Simulation summary

| formula | case | theory | remark | result |
|---|---|---|---|---|
| gas-phase reaction Pd(dmp)2 → Pd(dmp) + dmp | dmp: 3-dimethylaminopropyl | a collision-limit estimate on ωB97M(2)//PBE0-D3(BJ) | not checked against measurements | log10 of the upper limit to the high-pressure-limit rate constant (s⁻¹) at 200 °C -17.2; log10 of the upper limit to the high-pressure-limit rate constant (s⁻¹) at 300 °C -10.2; log10 of the upper limit to the high-pressure-limit rate constant (s⁻¹) at 400 °C -5.3 |
| gas-phase reaction Rh(thd)(CO)2 → Rh(CO)2 + thd | thd: 2,2,6,6-tetramethyl-3,5-heptanedionato | a collision-limit estimate on ωB97M(2)//PBE0-D3(BJ) | not checked against measurements | log10 of the upper limit to the high-pressure-limit rate constant (s⁻¹) at 200 °C -26.4; log10 of the upper limit to the high-pressure-limit rate constant (s⁻¹) at 300 °C -17.8; log10 of the upper limit to the high-pressure-limit rate constant (s⁻¹) at 400 °C -11.8 |
| the gas-phase reaction Zr(NMe2)3(acac) → Zr(NMe2)2(acac) + NMe2 | acac: acetylacetonato | a collision-limit estimate on r2SCAN-D4//PBE0-D3(BJ) | not checked against measurements | log10 of the upper limit to the high-pressure-limit rate constant (s⁻¹) at 200 °C -9.3; log10 of the upper limit to the high-pressure-limit rate constant (s⁻¹) at 300 °C -4.2; log10 of the upper limit to the high-pressure-limit rate constant (s⁻¹) at 400 °C -0.6 |
| gas-phase reaction BiMe → Bi + Me | - | a collision-limit estimate on PBE0-D3(BJ) | not checked against measurements | log10 of the upper limit to the high-pressure-limit rate constant (s⁻¹) at 200 °C -2.9; log10 of the upper limit to the high-pressure-limit rate constant (s⁻¹) at 300 °C 0.3; log10 of the upper limit to the high-pressure-limit rate constant (s⁻¹) at 400 °C 2.6 |
| the gas-phase reaction [WOF4]2 → 2 WOF4 | - | a collision-limit estimate on ωB97M-V//PBE0-D3(BJ) | not checked against measurements | log10 of the upper limit to the high-pressure-limit rate constant (s⁻¹) at 200 °C 11.5; log10 of the upper limit to the high-pressure-limit rate constant (s⁻¹) at 300 °C 12.7 |
| the gas-phase reaction MoCp2H2 → MoCp2H + H | - | a collision-limit estimate on r2SCAN-D4//PBE0-D3(BJ) | not checked against measurements | log10 of the upper limit to the high-pressure-limit rate constant (s⁻¹) at 200 °C -13.4; log10 of the upper limit to the high-pressure-limit rate constant (s⁻¹) at 300 °C -8.1; log10 of the upper limit to the high-pressure-limit rate constant (s⁻¹) at 400 °C -4.4 |
| gas-phase reaction SiF3(OEt) → SiF3 + OEt | - | a collision-limit estimate on r2SCAN-D4//PBE0-D3(BJ) | not checked against measurements | log10 of the upper limit to the high-pressure-limit rate constant (s⁻¹) at 200 °C -34.4; log10 of the upper limit to the high-pressure-limit rate constant (s⁻¹) at 300 °C -24.9; log10 of the upper limit to the high-pressure-limit rate constant (s⁻¹) at 400 °C -18.3 |
| gas-phase reaction TaCl(OH)4 → TaCl(OH)3 + OH | - | a collision-limit estimate on CCSD(T)//PBE0-D3(BJ) | not checked against measurements | log10 of the upper limit to the high-pressure-limit rate constant (s⁻¹) at 200 °C -32.6; log10 of the upper limit to the high-pressure-limit rate constant (s⁻¹) at 300 °C -23.5; log10 of the upper limit to the high-pressure-limit rate constant (s⁻¹) at 400 °C -17.1 |